First-principles data

* Ir(MeCp)(chd) adsorbed on Ir(211) precovered with 7.7 NH per nm², 1.82 nm² cell, chd: 1,3-cyclohexadiene: r2SCAN+rVV10//rev-vdW-DF2 (remark: the same calculation in rev-vdW-DF2 missed its lab check on clean surfaces; an adsorbate's ring lies on the surface, and has nearly left its metal) chemisorption or physisorption energy (negative if bound) -2.34 eV
* Si2H6 adsorbed on the Si-terminated CoSi2(111) surface pre-covered by 9.9 Cl nm⁻², in-plane cell area 1.12 nm²: rev-vdW-DF2 (remark: this method missed its lab check on clean surfaces; the surface itself rearranges; the layer has a lower arrangement that the search missed; may include a further rebuilding of the surface) chemisorption or physisorption energy (negative if bound) -0.27 eV, change in adsorption energy relative to the clean surface (positive = weaker binding) 0.07 eV